crystal  space group  system  functional  remark  result
CuTl$_{3}$P$_{2}$Te$_{2}$  P$\bar{4}$m2  -  PBEsol  -  lowest zone-center optical phonon frequency (negative if imaginary) 31.62 cm-1
LaZrBiO6  P312  -  r2SCAN+D3(BJ)-ATM  -  lowest zone-center optical phonon frequency (negative if imaginary) 78.33 cm-1; average high-frequency dielectric constant 4.444; zero-frequency electronic refractive index (directional average) 2.108; signed birefringence (n$_{ε}$ − n$_{ω}$) -0.239
SnSTe  C2/m  -1.6% biaxial strain in the (100) plane  rVV10  -  lowest zone-center optical phonon frequency (negative if imaginary) 49.96 cm-1
Al$_{4}$CN$_{2}$O  I$\bar{4}$2m  pressurized to 6 GPa  r²SCAN  -  lowest zone-center optical phonon frequency (negative if imaginary) 320.7 cm-1; lattice thermal conductivity at 300 K, averaged over x, y and z 122.4 W m-1 K-1; lattice contribution to the thermal conductivity normal to the c axis at 300 K 123.5 W m-1 K-1; κ$_{L}$ along the c axis at 300 K 120.1 W m-1 K-1; average lattice thermal conductivity of the isotopically pure crystal at 300 K 122.6 W m-1 K-1
CdY$_{2}$Ag  P4/mmm  (001) biaxial strain, ε = -2.4%  MACE-MPA-0 (machine-learned potential)  -  lowest zone-center optical phonon frequency (negative if imaginary) 80.38 cm-1
KNa2H3  Immm  -  PBEsol  -  lowest zone-center optical phonon frequency (negative if imaginary) 40.65 cm-1; average high-frequency dielectric constant 3.046; zero-frequency electronic refractive index (directional average) 1.745
PbCd$_{3}$S$_{4}$  Cm  (100) biaxial strain, ε = +3%  HSE06  -  lowest zone-center optical phonon frequency (negative if imaginary) 24.95 cm-1
SnSi3  R-3m  on the lattice of GeSi3  PBEsol  -  lowest zone-center optical phonon frequency (negative if imaginary) 35.32 cm-1
Mg4STe3  Cm  +2% biaxial strain in the (001) plane  r²SCAN  -  lowest zone-center optical phonon frequency (negative if imaginary) 46.58 cm-1; average high-frequency dielectric constant 4.776; zero-frequency electronic refractive index (directional average) 2.185
Pd$_{2}$PtSn  P4/mmm  (001) biaxial strain, ε = -4.5%  HSE06  -  lowest zone-center optical phonon frequency (negative if imaginary) 77.10 cm-1
silver gallium disulfide  P3m1  -  LDA  -  lowest zone-center optical phonon frequency (negative if imaginary) 65.15 cm-1
Ti$_{2}$W  I4/mmm  under biaxial strain of +3% in the (001) plane, other dimensions fixed  r²SCAN  -  lowest zone-center optical phonon frequency (negative if imaginary) 142.4 cm-1
TaNb$_{7}$  P4/mmm  using the TaW$_{7}$ cell parameters  PBEsol  -  lowest zone-center optical phonon frequency (negative if imaginary) 107.7 cm-1
Ga$_{2}$AlB$_{2}$N$_{5}$  Cm  -  PBEsol  -  lowest zone-center optical phonon frequency (negative if imaginary) 159.6 cm-1; average high-frequency dielectric constant 5.345; zero-frequency electronic refractive index (directional average) 2.312
W$_{2}$ZrTiN$_{4}$  P3m1  -  PET-OMAD-S (machine-learned potential)  -  lowest zone-center optical phonon frequency (negative if imaginary) 83.01 cm-1
Zn2N  Pnnm  -  LDA  -  lowest zone-center optical phonon frequency (negative if imaginary) 41.42 cm-1
WSi2C3  Imm2  +1.5% uniaxial strain along [001], other dimensions held  PET-OMat-S (machine-learned potential)  -  lowest zone-center optical phonon frequency (negative if imaginary) 149.3 cm-1
CdAsSe$_{3}$  R$\bar{3}$  -  r2SCAN+D3(BJ)  -  lowest zone-center optical phonon frequency (negative if imaginary) 26.60 cm-1
vanadium(IV) telluride  P6$_{3}$mc  -  HSE06+D3(BJ)  doubtful  lowest zone-center optical phonon frequency (negative if imaginary) -104.9 cm-1
Cu$_{4}$Sb  I4/m  -  r²SCAN  -  lowest zone-center optical phonon frequency (negative if imaginary) 103.2 cm-1
Pt$_{2}$SSe$_{3}$  Cm  -  r2SCAN+D3(BJ)  -  lowest zone-center optical phonon frequency (negative if imaginary) 92.06 cm-1
NbSbP2O10  P4mm  +1.6% biaxial strain in the (001) plane, other dimensions held  r²SCAN  -  lowest zone-center optical phonon frequency (negative if imaginary) 11.21 cm-1; average high-frequency dielectric constant 3.748; zero-frequency electronic refractive index (directional average) 1.936
Mg$_{4}$Cu$_{4}$As$_{3}$P  I4mm  -  PBEsol  -  lowest zone-center optical phonon frequency (negative if imaginary) 79.29 cm-1
BeZn3S4  P-43m  +1.6% uniaxial strain along [001]  PBEsol  -  lowest zone-center optical phonon frequency (negative if imaginary) 93.31 cm-1; average high-frequency dielectric constant 5.889; zero-frequency electronic refractive index (directional average) 2.427; signed birefringence (n$_{ε}$ − n$_{ω}$) 0.017